{"formula": "In4As3P", "sg": "P-43m", "case": "Se-for-P substitution, 1/4 substitution", "xc": "DFT-LDA", "remark": "doubtful: it includes the strain energy of another functional's geometry", "substitution energy [eV]": -0.4}
{"formula": "hcp Pd(0001) slab", "sg": "P6_3/mmc", "case": "t_film = 4.6 Å", "xc": "r2SCAN meta-GGA", "density of states within about 0.2 eV of the Fermi level [states/eV per atom]": 1.979}